Computed values

[r²SCAN+rVV10] O-covered Mo(110) (0.50 ML, threefold sites, 2×1), Cl atom (bonded to 3 Mo of the surface) of reacted BCl3 (split into BCl2 (on Mo and O) and Cl (on Mo)), coverage 0.89 per nm² (remark: other products may be lower): shortest Cl–Mo_surf bond distance = 2.48 Å, longest Cl–Mo(surf) bond length = 2.66 Å, perpendicular height above the outermost heavy atom of the adsorbate-free substrate = 0.8 Å